DFT results

We ran DFT (r2SCAN) on a substitutional Al impurity at the Si site in β-NaFeO2-type MgSiN₂ (with 25% aluminum) and found that its cell spin magnetic moment is 0.995 μB and its highest spin magnetic moment among all atomic sites is 0.126 μB.
When the (112̄0) surface of Y₄AgHg₂In (No. 166) (slab thickness = 12.9 Å) is calculated with r²SCAN+rVV10 (remark: doubtful: it includes the strain energy of another functional's geometry), the E_surf is 1.2 J m-2.
When GeSiO₄ (No. 65) is calculated with PBE+D3(BJ), the calculated band-gap energy is 3.1 eV.
We ran DFT (PBE) on a substitutional Sc impurity at the Hf site in SrHfSb₄ (No. 39) (substituted fraction x = 1/4) and found that its electronic density of states near the Fermi level (within about 0.4 eV) is 0.459 states/eV per atom.